Computed values

Task: estimate the HSE06+BSE result for MgCu$_{2}$SiS$_{4}$ (Pmn2$_{1}$, #31) (ε$_{biax}$ = +1.5% in the (100) plane).
Answer: refractive index at 589 nm with excitons 2.606

Task: estimate the HSE06+BSE result for alpha-PbO2-type GeO$_{2}$ (ε$_{biax}$ = -3% in the (010) plane).
Answer: refractive index at 589 nm with excitons 1.964
Experiment gives unstrained GeO2 (quartz, P3121) a refractive index of 1.735.

Task: estimate the G0W0+BSE result for HgF (I4/mmm).
Answer: refractive index at 589 nm with excitons 2.187

Q: What does G0W0+BSE give for BiOF (R-3m, #166)?
A: The refractive index at 589 nm with excitons is 2.504.
In experiments on BiOF (zavaritskite, P4/nmm), the refractive index is 2.213 (at 589 nm).